First-principles data

compound	symmetry	case	method	calculated bandgap [eV]
CdMg4O5	I-4m2	+0.8% biaxial strain in the (001) plane	B3LYP	3.76
Co5Cu3	Fmm2	-1.5% biaxial strain in the (010) plane	revPBE	0.00